rVV10 run on Nb3MoS8 (R3m) finished: K0 = 53 GPa
DFT-LDA run on zinc-blende BeS (F-43m) finished: static relative permittivity = 7
DFT (r2SCAN) run on tetragonal Ti2VNi (No. 123) finished: crystal density = 6.047 g/cm3, ⟨dNN⟩ = 2.628 Å, lattice parameter along the a axis = 3.022 Å, cell parameter along the c axis = 6.175 Å, average distance from the V site to its 14 nearest neighbors = 2.820 Å
DFT (PBEsol) run on AlP (P42/mnm) finished: minimum optical phonon frequency ω_min at the Γ point (imaginary modes negative) = 40.89 cm-1, mean phonon thermal conductivity κph at a temperature of 300 K = 37.96 W/(m·K), κL (⊥ c, 300 K) = 32.65 W/(m·K), c-axis lattice thermal conductivity at room temperature = 48.58 W/(m·K), isotopically pure lattice thermal conductivity κ_pure at room temperature, averaged over x, y and z = 37.96 W/(m·K); vs measured: AlP (F-43m): thermal conductivity = 0.9 W/(cm K), or 90 W/(m K) (300 K); AlP (zincblende, F-43m): thermal conductivity = 90 W/(m K) (298 K)
hybrid DFT (HSE06) run on tetragonal Ti3HfCN3 (No. 99) finished: average DOS within approximately ±0.2 eV of the Fermi level = 0.286 states/eV per atom
DFT (PBEsol) run on tetragonal TaTi4C5 (No. 87) finished: K0 = 284 GPa
DFT-LDA run on rhombohedral Nb2WAl3 (No. 166) finished: average DOS within approximately ±0.2 eV of the Fermi level = 0.642 states/eV per atom
DFT (PBEsol) run on tetragonal AgHg2InSe4 (No. 121) finished: atomic volume = 28 Å³ per atom
hybrid DFT (HSE06) run on tetragonal LaPt3B (No. 99) finished: average DOS within approximately ±0.2 eV of the Fermi level = 0.096 states/eV per atom
DFT (PBEsol) run on trigonal In8N5P3 (No. 156) finished: heat of formation = 0.1 eV/atom
r2SCAN+rVV10 run on BaOCl (C2/m) (remark: doubtful) finished: CBM effective mass = 1.19 m0
SevenNet-0 (machine-learned potential) run on monoclinic ordered Na0.5Rb0.5BiO2 (No. 5) finished: heat of formation = -1.4 eV/atom
DFT (r2SCAN) run on triclinic Zn6S2Te3Se (No. 1) finished: static relative permittivity = 10
r2SCAN+rVV10 run on tetragonal Ti2ZnNi3Al2 (No. 115) finished: heat of formation = -0.5 eV/atom
DFT (PBEsol) run on orthorhombic ordered In0.25Al0.75P0.75Sb0.25 (No. 25), biaxially strained by +3% in the (001) plane finished: minimum optical phonon frequency ω_min at the Γ point (imaginary modes negative) = 63.43 cm-1
MN15-L run on rhombohedral ordered In0.4Al0.6Sb0.8As0.2 (No. 160) finished: CBM effective mass = 0.08 m0
DFT (r2SCAN) run on rhombohedral Hf2Mn3Ir (No. 166), biaxially strained by -2% in the (11-20) plane (remark: not the ground state) finished: minimum optical phonon frequency ω_min at the Γ point (imaginary modes negative) = 104.1 cm-1
DFT (PBEsol) run on rhombohedral ordered Cs0.5RbNa1.5Sb (No. 166) finished: Voigt–Reuss–Hill shear modulus = 5.97 GPa, E_VRH = 15.22 GPa, C11 = 18.80 GPa, C12 = 5.91 GPa, C13 = 6.85 GPa
DFT (r2SCAN) run on RbF2 (I4/mmm) finished: minimum optical phonon frequency ω_min at the Γ point (imaginary modes negative) = 96.86 cm-1
DFT (r2SCAN) run on cubic LiLuPtSn (No. 216) (remark: doubtful) finished: CBM effective mass = 1.04 m0
hybrid DFT (HSE06) run on tetragonal Sc3ZnAl2 (No. 123), biaxially strained by -1.5% in the (110) plane finished: calculated band-gap energy = 0.0 eV
PET-OMat-S (machine-learned potential) run on cubic Ni2GeO4 (No. 227), under 4 GPa pressure finished: atomic volume = 10 Å³ per atom
PET-OMat-S (machine-learned potential) run on tetragonal Hf8AlPb3 (No. 89) finished: atomic volume = 23 Å³ per atom
DFT (r2SCAN) run on tetragonal B5N2P2As (No. 119), uniaxial strain ε = -1% along [001] finished: atomic volume = 10 Å³ per atom